DFT results

r2SCAN meta-GGA run on winstanleyite (titanium tellurite) finished: electrons per atom (filled shells, O 2p) = 5.0, band centre from the valence band top (filled shells, O 2p) = -2.48 eV
r2SCAN meta-GGA run on Ir4Ga3Al intermetallic (P4/mmm, no. 123) finished: electrons per atom (filled shells, Ir 5d) = 8.1, band centre from the Fermi level (filled shells, Ir 5d) = -3.95 eV, electrons per atom (filled shells, Ga 4s) = 1.0, band centre from the Fermi level (filled shells, Ga 4s) = -8.97 eV, electrons per atom (filled shells, Ga 4p) = 2.2, band centre from the Fermi level (filled shells, Ga 4p) = -5.84 eV
r2SCAN meta-GGA run on Ba4LaIn5 intermetallic (P4/mmm, no. 123) finished: electrons per atom (filled shells, In 5s) = 1.6, band centre from the Fermi level (filled shells, In 5s) = -5.06 eV, electrons per atom (filled shells, In 5p) = 2.5, band centre from the Fermi level (filled shells, In 5p) = -1.12 eV
r2SCAN meta-GGA run on Cu4Zn2Ga3 intermetallic (C2/m, no. 12) finished: electrons per atom (filled shells, Ga 4p) = 2.7, band centre from the Fermi level (filled shells, Ga 4p) = -3.82 eV